Simulation summary

Q: What does PBE give for a sheet of HfZrS4 (remark: doubtful)?
A: The effective mass of electrons is 0.40 m₀.

Q: What does PBEsol give for hafnium titanate in P4/nbm, No. 125 ((001) plane strained biaxially by -2.4%, remaining dimensions unchanged) (remark: doubtful)?
A: The effective mass of electrons is 3.15 m₀.